DFT results

rock-salt silver bromide [No. 225] was studied in DFT-PBEsol, where its elastic constant C44 equals 6.71 GPa, its Poisson's ratio (Hill average) equals 0.407, its longitudinal speed of sound in a polycrystal equals 3.126 km/s, its transverse speed of sound in a polycrystal equals 1.240 km/s and its elastic Debye temperature equals 147.2 K. In the lab, it shows a C44 of 7.2 GPa (rock-salt, single crystal, 300 K), a Poisson's ratio of 0.401 (isotropic-solid value), a longitudinal speed of sound of 2.9 km/s and a Debye temperature of 144 K (298 K, calorimetric, fitted to room-temperature data).

rhombohedral Cd1 Pb1 Se2 [No. 166] was studied in PET-MAD-S 1.6 (machine-learned potential), where its elastic constant C44 equals 28.09 GPa, its Poisson's ratio (Hill average) equals 0.319, its longitudinal speed of sound in a polycrystal equals 3.423 km/s, its transverse speed of sound in a polycrystal equals 1.766 km/s and its elastic Debye temperature equals 198.6 K.